Computed values

Formula  Space group  Case  Method  Remark  Result  expt.
ordered Y₂Ge₀.₂₅Si₁.₇₅O₇  #8  -  r2SCAN0  -  volume 13.0 Å³ per atom  -
In5SnSb3Te  P1  interstitial O  the study of a defect (r2SCAN+rVV10, against HSE06's band edges)  -  defect's formation energy in mid-gap, under the growth that favours it 1.73 eV; interstitial's formation energy in mid-gap, from its element -1.45 eV  -
CuNi3O6  P-1  (-121) surface  r²SCAN  -  work function 5.83 eV  -
Na₂Au₃Ga₅  #36  -  r²SCAN  -  density 8.66 g/cm³; energy above competing phases 15 meV/atom; cohesive energy 2.96 eV/atom; states at Fermi level 0.33 per eV per atom  -
InNb₃O₉  #9  -  r²SCAN  -  shear modulus 63 GPa; Young's modulus 161 GPa  -
ordered In₀.₂₅Ga₀.₇₅Sb  #215  -  HSE06 with spin-orbit coupling where it matters, at 300 K  -  density-of-states mass of the holes in HSE06 0.44 mₑ  -
fcc Th(331) surface  -  -  r2SCAN+rVV10  -  surface energy 1.50 J/m²  -
CdAlSbS  #29  -  DD-RSH-CAM with spin-orbit coupling  -  theoretical band gap 2.02 eV  -
In₂₆SbN₂₇  #216  -  r2SCANh  -  net moment 0.00 μB per atom  -
SrGaAsO  #186  -  r2SCAN+rVV10  -  net moment 0.00 μB per atom  -
BaAg₂SnS₄  #23  -  r2SCAN+rVV10  -  energy of the cheapest swap of two unlike atoms 1.25 eV  -
Fe11Si5  Pm-3m  -  r²SCAN  -  volume 10.6 Å³ per atom  -
GdRu2Si  Cmcm  -  r²SCAN  -  density 9.66 g/cm³; energy above competing phases 176 meV/atom; cohesive energy 5.83 eV/atom; states at Fermi level 0.77 per eV per atom  -
InSbSe  #6  -  rev-vdW-DF2  -  density 5.20 g/cm³; energy above competing phases 39 meV/atom  -
Be₈Si₈Sb₁₅Se  #5  -  HSEsol  -  volume 23.6 Å³ per atom  -
Ca₃Al₃N₅(101̄) surface  #2  -  r²SCAN  -  ionization potential 3.34 eV  -
La₃AlTe₆(110) surface  #36  -  r²SCAN  -  ionization potential 4.60 eV  -
Li2Ta4O11  R-3c  -  HSE  -  net moment 0.00 μB per atom  -
ordered Sn₀.₁₂₅Ge₀.₈₇₅Te  #160  sodium interstitial  the study of a defect (r2SCAN+rVV10, against HSE06's band edges)  -  defect's formation energy in mid-gap, under the growth that favours it 1.94 eV; interstitial's formation energy in mid-gap, from its element 0.18 eV  -
Th2S3-type Ti2O3  Pnma  -  r2SCAN+rVV10  -  shear modulus 167 GPa; Young's modulus 415 GPa  Ti2O3 (R-3c): shear modulus 94.5 GPa
Sr₂₃CuHf₄O₃₂(110) surface  #8  -  r²SCAN  may be polar  surface energy 0.65 J/m²  -
TaWB₂  #38  -  r²SCAN  -  density 14.92 g/cm³; energy above competing phases -7 meV/atom; cohesive energy 7.69 eV/atom; states at Fermi level 0.33 per eV per atom  -
Ba₂Zn₂P₃  #12  carbon interstitial  r2SCAN+rVV10  with the framework broken  binding energy of one added C atom -1.92 eV  -
gamma-Pb₃V₂O₈(0001) surface  -  -  r²SCAN  perhaps lowered by a distortion  surface energy 0.32 J/m²  -
Ho6TlGa2  Immm  (110) surface  r²SCAN  -  work function 3.59 eV  -
Bi₂O₂(SO₄)  #15  chromium-on-bismuth substitution  r2SCAN, against HSE06's band edges  -  defect's donor level, below the conduction-band bottom 2.66 eV; defect's acceptor level, above the valence-band top 2.84 eV; defect's deepest level, from the nearer band edge 1.37 eV  -
Bi₃VO₇  #2  -  HSE  -  theoretical band gap 3.84 eV  -
perovskite-type ScRh₃B(100) surface  -  -  r²SCAN  -  adsorption energy of whole CH4 in r2SCAN -0.11 eV  -
Cs₄PbCl₆  #167  -  r2SCAN+rVV10, quasi-harmonic to first order  -  mean linear thermal expansion at 300 K by r2SCAN 34.7 10⁻⁶/K; mean Grüneisen parameter at 300 K by r2SCAN 1.50; thermal pressure coefficient at 300 K by r2SCAN 1.64 MPa/K  -
chalcopyrite AgAlSe2  I-42d  (101) surface  r²SCAN  -  surface energy 0.41 J/m²  -
Sc2SiTe  I41/amd  (101) surface  r2SCAN+rVV10  -  work function 4.15 eV  -
ZrRuSi  #189  -  GGA-PBEsol  -  energy of formation -0.98 eV per atom  -